First-principles data

When SrCaO2 in I41/amd is calculated with hybrid DFT (HSE06), the calculated bandgap energy is 5.0 eV. When magnesium iodate in No. 147 is calculated with HSE06+D3, the calculated bandgap energy is 4.9 eV. We ran r²SCANh on BaZnGe<sub>2</sub>S<sub>6</sub> in No. 1 and found that its calculated bandgap energy is 3.6 eV. We ran HSE06 with spin-orbit coupling on LiBiTe<sub>2</sub> in No. 166 and found that its calculated bandgap energy is 0.5 eV.